First-principles data

## C (space group #227), sheared along [1-10] on (110), cell otherwise free to relax
DFT (PBEsol) results
remark: the same calculation in r2SCAN missed its lab check; another distortion may set in much earlier
τ_ideal (true shear stress, first peak): 131.3 GPa

## SiC (space group #186), 4H, (11-20)[0001] shear, all other stress components relaxed
DFT (PBEsol) results
remark: the same calculation in r2SCAN missed its lab check; in r2SCAN an instability sets in before the peak; the crystal gives way abruptly
τ_ideal (true shear stress, first peak): 37.9 GPa

## Rh (space group Fm-3m), in shear on (110) along [001], other stresses relaxed
RPBE results
remark: the same calculation in r2SCAN missed its lab check; in r2SCAN an instability sets in before the peak
τ_ideal (true shear stress, first peak): 29.1 GPa

## WSi2 (space group #139), C11b structure, (001)[110] shear, all other stress components relaxed
RPBE results
remark: the same calculation in r2SCAN missed its lab check
τ_ideal (true shear stress, first peak): 34.1 GPa